## CuAu-ordered Al₀.₅Ga₀.₅As, -1.5% isotropic strain within the (110) plane
SevenNet-0+D3(BJ) (machine-learned potential) results
energy relative to the unstrained structure: 2.959 meV atom⁻¹
average in-plane stress (tensile positive): -1.392 GPa

## α-trisilicon tetranitride, -1.5% isotropic strain within the (11-20) plane
PET-OMat-S (machine-learned potential) results
energy relative to the unstrained structure: 6.848 meV atom⁻¹
average in-plane stress (tensile positive): -6.947 GPa

## half-Heusler niobium iron antimonide, sheared by +4.5% between the [001] and [110] axes
DFT-PBEsol results
energy relative to the unstrained structure: 7.875 meV atom⁻¹
τ_shear: 3.290 GPa

## ZrTiO4 [P21212], -1.5% biaxial strain in the (010) plane, other dimensions held
DFT-PBE results
energy relative to the unstrained structure: 7.844 meV atom⁻¹
average in-plane stress (tensile positive): -6.934 GPa

## ordered MoS₀.₂₅Te₁.₇₅ [Cm], +2% isotropic strain within the (001) plane
rev-vdW-DF2 results
energy relative to the unstrained structure: 4.896 meV atom⁻¹
average in-plane stress (tensile positive): 1.601 GPa

## CaZnO2 [P3m1], -1% biaxial strain in the (0001) plane
rigid-ion Morse (force field) results
energy relative to the unstrained structure: 1.794 meV atom⁻¹
average in-plane stress (tensile positive): -2.588 GPa

## rhombohedral Sb [R-3m], +2% biaxial strain in the (0001) plane
DFT-r2SCAN results
energy relative to the unstrained structure: 7.280 meV atom⁻¹
average in-plane stress (tensile positive): 1.860 GPa

## TiVO3 [R-3], -2% biaxial strain in the (0001) plane
SevenNet-0 (machine-learned potential) results
remark: not the ground state
energy relative to the unstrained structure: 5.677 meV atom⁻¹
average in-plane stress (tensile positive): -4.206 GPa

## NbZrN₂ [P4/mmm], -1.5% isotropic strain within the (001) plane
PET-OMat-S (machine-learned potential) results
energy relative to the unstrained structure: 10.14 meV atom⁻¹
average in-plane stress (tensile positive): -9.719 GPa

## YAl3O6 [C2/m], -3.6% biaxial strain in the (001) plane, other dimensions held
PET-OMAD-S (machine-learned potential) results
energy relative to the unstrained structure: 39.80 meV atom⁻¹
average in-plane stress (tensile positive): -16.79 GPa

## ordered Sn₀.₇₅Si₀.₂₅O₂ [P2], +1% [100] uniaxial strain
PET-OMat-S (machine-learned potential) results
energy relative to the unstrained structure: 0.603 meV atom⁻¹
stress along the uniaxial loading direction (positive for tension): 1.788 GPa

## Cd2AsCl [P3m1], -2.4% biaxial strain in the (0001) plane
PET-OMAD-S+D3(BJ) (machine-learned potential) results
energy relative to the unstrained structure: 9.633 meV atom⁻¹
average in-plane stress (tensile positive): -2.429 GPa